First-principles data

[PBE] Cd4 S2 Se3 Zn1 (Cm, monoclinic) (remark: doubtful: it includes the strain energy of another functional's geometry): Cd4ZnS5–Cd4ZnSe5 mixing energy (Cm endmembers as reference) = 8.375 meV atom⁻¹